Computed values

Crystal; Space group; Theory; Magnetic moment per atom [μB/atom]
Ga₂O₇V₂; C2/m, no. 12; DFT-r2SCAN; 0.18